First-principles data

Compound  Space group  System  Theory  Remark  ³³S Fermi contact hyperfine coupling [MHz]  ³³S axial hyperfine coupling constant b (where A∥ = a + 2b) [MHz]
monoclinic HfO2  P21/c  S on O's site next to interstitial F, charge 0, spin 1/2, on the O site with 3 Hf at a mean 2.08 Å, about C1 symmetry, nucleus: S with 3 O at 2.24 to 2.53 Å, 4 Hf at 2.45 to 2.64 Å and 1 F at 2.54 Å, part of the defect and with the most spin  r²SCAN on HSE06 geometries  this charge is never the stable one; the isotropic part lacks core polarization  48.6  56.3
wurtzite aluminum nitride  No. 186  S_N-Ca_Al complex, charge +1, spin 1/2, about Cs symmetry, nucleus: S with 3 Al at 2.18 to 2.19 Å and 1 Ca at 2.47 Å, part of the defect, 3.52 Å from the atom with the most spin  r²SCAN on HSE06 geometries  the isotropic part lacks core polarization  -0.64  0.35